First-principles data

Crystal & Case & Theory & Remark & Phosphorus partial atomic charge (IAO scheme, ground state) [e] \\
\hline
SiO$_2$ on strained Si$_{0.75}$Ge$_{0.25}$(110) lattice-matched in plane to Si & added P atom (bonded to 3 O at 1.59 to 1.64 Å; 4.3 Å into the amorphous SiO2 from the interface) at a Si dangling bond (backed by three O) with P in place of the Si (charge 0; 4.3 Å into the amorphous SiO2 from the interface) in a stack & HSE06 & one small model of the interface & 1.32 \\